DFT results

Mn on Ga's site next to interstitial N in wurtzite GaN (P63mc) (charge +1, spin 2, about Cs symmetry) was studied in DD-PBE0 on HSE06 geometries (remark: a state with opposed spins is lower; not HSE06's ground state), where its total net spin on gallium atoms equals 0.14 electrons, its total net spin on manganese atoms equals 3.08 electrons and its total net spin on nitrogen atoms equals 0.79 electrons.
N on O's site next to N on O's site in InGaZnO4 (P2/m) (Ga and Zn ordered in rows, charge +1, spin 1/2, on the O site with 2 Ga and 2 Zn at a mean 1.99 Å and the O site with 2 Ga and 2 Zn at a mean 1.99 Å, about C2h symmetry) was studied in DD-PBE0 on HSE06 geometries, where its total net spin on gallium atoms equals 0.01 electrons, its total net spin on indium atoms equals 0.00 electrons, its total net spin on nitrogen atoms equals 0.83 electrons, its total net spin on oxygen atoms equals 0.07 electrons and its total net spin on zinc atoms equals 0.09 electrons.
Within PBEsol on HSE06 geometries, the Hf_{Ga}–Mg_{Ga} complex in monoclinic Ga2O3 (net charge +1, electron spin 1/2, host Ga sites with 6 bonds to O averaging 2.00 Å and 6 averaging 2.00 Å, symmetry close to C1) is found to have a total net spin on gallium atoms of -0.01 electrons, a total net spin on hafnium atoms of 0.00 electrons, a total net spin on magnesium atoms of 0.00 electrons and a total net spin on oxygen atoms of 1.02 electrons.